{"formula": "near-interfacial V_O defect with one S atom added, a-SiO2 on a-InGaZnO4", "case": "at a depth of 3.3 Å in amorphous InGaZnO4 from interface 1", "xc": "HSE06 hybrid DFT", "remark": "one site in one model", "net spin moment (charge state +1) [μB]": 1, "length of the S atom's shortest bond, to Ga (charge state +1) [Å]": 2.285, "intrinsic atomic orbital (IAO) charge of the S atom (charge state +1) [e]": -0.35, "largest Hirshfeld spin of one atom, on S (charge state +1) [μB]": 0.41}
{"formula": "interstitial Si near the interface of Si4O5N2 on Si(001)", "case": "4.4 Å into the amorphous Si4O5N2 from interface 1, bonded to 1 N + 1 O at charge +2, bonded to 1 H + 1 N + 1 O + 1 Si at charge 0", "xc": "HSE06 hybrid DFT", "remark": "one site in one model", "net spin moment (charge state +2) [μB]": 0.00, "length of the Si atom's shortest bond, to O (charge state +2) [Å]": 1.874, "intrinsic atomic orbital (IAO) charge of the Si atom (charge state +2) [e]": 0.78}
{"formula": "Si vacancy with N in place of C beside it near the interface of nitrided SiO2 on the polar faces of 4H-SiC", "case": "3.2 Å from interface 1 into the 4H-SiC, Si-face (0001) 4H-SiC in contact with nitrided SiO2", "xc": "HSE06 hybrid DFT", "remark": "one site in one model; a broken-symmetry spin state", "net spin moment (charge state 0) [μB]": 1, "largest Hirshfeld spin of one atom, on C (charge state 0) [μB]": 0.60}
{"formula": "interstitial O near the interface of SiO2 on Si0.75Ge0.25(001) strained to Si", "case": "0.8 Å into Si0.75Ge0.25 from interface 2, Si coordination 2 (charge 0) and 2 (charge -2)", "xc": "HSE06 hybrid DFT", "remark": "one site in one model; its rebonding leaves an atom further out short of a bond", "net spin moment (charge state -1) [μB]": 1, "length of the O atom's shortest bond, to Si (charge state -1) [Å]": 1.648, "intrinsic atomic orbital (IAO) charge of the O atom (charge state -1) [e]": -0.94, "largest Hirshfeld spin of one atom, on Si (charge state -1) [μB]": 0.47}
{"formula": "O vacancy near the interface of a HfO2 and SiO2 bilayer on Si(001), HfO2 outermost", "case": "0.1 Å into amorphous SiO2 from interface 3 (second SiO2/HfO2 interface), site bonded to 3 Hf", "xc": "HSE06 hybrid DFT", "remark": "one site in one model", "net spin moment (charge state +1) [μB]": 1, "shortest distance across the vacancy, Hf-Hf (charge state +1) [Å]": 3.21, "largest Hirshfeld spin of one atom, on Hf (charge state +1) [μB]": 0.51}
{"formula": "V_O defect in the interface region of Al2O3 on In0.5Ga0.5As(110)", "case": "3.3 Å into the amorphous Al2O3 from interface 2, the lower (110) face of In0.5Ga0.5As against Al2O3, at a site bonded to 3 Al", "xc": "HSE06 hybrid DFT", "remark": "one site in one model", "net spin moment (charge state 0) [μB]": 0.00, "shortest distance across the vacancy, Al-Al (charge state 0) [Å]": 2.74}
{"formula": "O vacancy with extra H near the Ga-terminated GaAs(001)/Al2O3 interface", "case": "0.1 Å into the amorphous Al2O3 from interface 1, the upper cation-terminated (001) face of GaAs against Al2O3", "xc": "HSE06 hybrid DFT", "remark": "one site in one model; its depth differs with its charge", "net spin moment (charge state +3) [μB]": 0.00, "length of the H atom's shortest bond, to As (charge state +3) [Å]": 1.500, "intrinsic atomic orbital (IAO) charge of the H atom (charge state +3) [e]": 0.01}
{"formula": "O vacancy near the interface of orthorhombic HfO2(100) on amorphous Al2O3", "case": "a-Al2O3 side, 5.1 Å from interface 2, site with 3 Al nearest neighbors", "xc": "HSE06 hybrid DFT", "remark": "one site in one model", "net spin moment (charge state +1) [μB]": 1, "shortest distance across the vacancy, Al-Al (charge state +1) [Å]": 3.20, "largest Hirshfeld spin of one atom, on Al (charge state +1) [μB]": 0.45}
{"formula": "interstitial H near the interface of SiO2 on relaxed Si0.25Ge0.75(001)", "case": "8.7 Å into the Si0.25Ge0.75 from interface 1, bonded to 1 Ge + 1 Si at charge +1, bonded to 1 Si at charge -1", "xc": "HSE06 hybrid DFT", "remark": "one site in one model; its depth differs with its charge", "net spin moment (charge state -1) [μB]": 0.00, "length of the H atom's shortest bond, to Si (charge state -1) [Å]": 1.589, "intrinsic atomic orbital (IAO) charge of the H atom (charge state -1) [e]": -0.21}
{"formula": "V_As defect in the interface region of HfO2 on GaAs(110)", "case": "depth 5.0 Å into GaAs from interface 1 (top GaAs(110)/HfO2 interface), bonded to 4 Ga", "xc": "HSE06 hybrid DFT", "remark": "one site in one model", "net spin moment (charge state -1) [μB]": 0.00, "shortest distance across the vacancy, Ga-Ga (charge state -1) [Å]": 2.75}
{"formula": "one Br atom on free-standing graphene with a six-atom hole (one ring) whose 6 rim atoms each carry one H", "case": "permeation TS", "xc": "rev-vdW-DF2 on r2SCAN+rVV10 geometries", "remark": "the spin state depends on the k-mesh", "net spin moment [μB]": 0.74}
{"formula": "Te-for-Se substitution in a suspended 2H Janus WSSe monolayer", "xc": "HSE06 hybrid DFT", "remark": "such sites, shapes and spins missed their lab check", "net spin moment (charge 0) [μB]": 0.0, "distance from the Te atom to its nearest neighbour, W (charge 0) [Å]": 2.70, "Bader charge of the Te atom (charge 0) [e]": -0.24}
{"formula": "N on O's site near the interface of SiO2 on Si(001)", "case": "1.3 Å into the amorphous SiO2 from interface 2, at a site bonded to 2 Si", "xc": "HSE06 hybrid DFT", "remark": "one site in one model", "net spin moment (charge state -1) [μB]": 0.00, "length of the N atom's shortest bond, to Si (charge state -1) [Å]": 1.622, "intrinsic atomic orbital (IAO) charge of the N atom (charge state -1) [e]": -1.19}
{"formula": "near-interface O vacancy in Al2O3/Si(001)", "case": "at 1.0 Å from interface 2 into a-Al2O3 (bottom Si(001) face / a-Al2O3), site bonded to 2 Al plus 1 Si", "xc": "HSE06 hybrid DFT", "remark": "one site in one model", "net spin moment (charge state 0) [μB]": 0.00, "shortest distance across the vacancy, Si-Al (charge state 0) [Å]": 2.93}
{"formula": "an O vacancy with added N near the interface of amorphous HfO2 on amorphous SiO2", "case": "1.5 Å into the amorphous SiO2 from interface 1", "xc": "HSE06 hybrid DFT", "remark": "one site in one model", "net spin moment (charge state +1) [μB]": 0.00, "length of the N atom's shortest bond, to O (charge state +1) [Å]": 1.451, "intrinsic atomic orbital (IAO) charge of the N atom (charge state +1) [e]": -0.63}
{"formula": "P-on-In substitution close to the interface of a pseudomorphic In0.5Ga0.5As layer on InP(001)", "case": "d = 3.8 Å from interface 1 into InP, NN: 4 P", "xc": "HSE06 hybrid DFT", "remark": "one site in one model", "net spin moment (charge state +2) [μB]": 0.00, "length of the P atom's shortest bond, to P (charge state +2) [Å]": 2.253, "intrinsic atomic orbital (IAO) charge of the P atom (charge state +2) [e]": 0.47}